First-principles data

CdMgSTe [P3m1]
functional: r²SCAN50
theoretical band-gap energy: 3.9 eV

Rb3YBr6 [R-3]
functional: DSH
theoretical band-gap energy: 7.7 eV

Mg2STe [P3m1]
functional: GLLB-SC
theoretical band-gap energy: 3.4 eV

AgRbSi$_2$ [P4/mmm]
functional: HSE06
theoretical band-gap energy: 1.1 eV

RuS2 [P42/mnm]
functional: r²SCAN
theoretical band-gap energy: 0.0 eV
expt.: RuS2 (laurite, Pa-3): band gap = 1.4 eV (approximate value)

Cu$_2$GeTe$_4$Zn [I$\bar{4}$], [100] axis strained uniaxially by +2%
functional: HISS+SOC
theoretical band-gap energy: 0.7 eV

BeHgS$_3$Zn [Imm2]
functional: HSE12s
theoretical band-gap energy: 2.4 eV

AgCdZr$_6$ [Pm$\bar{3}$]
functional: LDA
theoretical band-gap energy: 0.0 eV